{"formula": "surface reaction Al(CH3CH(CH3)O)(C2H5)(ads) → Al(C2H5)(ads) + CH3CH(CH3)O(ads) on Al-terminated γ-TiAl(110)", "xc": "rev-vdW-DF2", "length of the breaking Al-O bond in the transition state [Å]": 2.92, "transition-state imaginary-mode wavenumber with immobile slab atoms, sign dropped [cm^-1]": 57, "change in forward activation energy on including zero-point energy [eV]": -0.02}
{"formula": "splitting of surface-bound AlH(acac) into AlH* and acac* at Ru(0001)", "case": "acac: acetylacetonate", "xc": "rev-vdW-DF2", "length of the breaking Al-O bond in the transition state [Å]": 2.82, "transition-state imaginary-mode wavenumber with immobile slab atoms, sign dropped [cm^-1]": 72, "net QTAIM charge on the adsorbate in the transition state [e]": 0.24, "change in forward activation energy on including zero-point energy [eV]": -0.15}
{"formula": "reaction Al(acac)* → Al* + acac* on Al-terminated θ-CuAl2(001)", "case": "acac: acetylacetonate", "xc": "rev-vdW-DF2", "remark": "the surface itself rearranges; DFT didn't follow the whole path", "length of the breaking Al-O bond in the transition state [Å]": 2.36, "transition-state imaginary-mode wavenumber with immobile slab atoms, sign dropped [cm^-1]": 95, "net QTAIM charge on the adsorbate in the transition state [e]": -2.08, "change in forward activation energy on including zero-point energy [eV]": -0.03}
{"formula": "dissociation of adsorbed Al(CH3CH(CH3)O)Cl into adsorbed AlCl and CH3CH(CH3)O on Al-terminated Al3Ti(110)", "xc": "rev-vdW-DF2", "remark": "the saddle has no imaginary mode on a rigid slab", "length of the breaking Al-O bond in the transition state [Å]": 3.48, "net QTAIM charge on the adsorbate in the transition state [e]": -1.32, "change in forward activation energy on including zero-point energy [eV]": -0.03}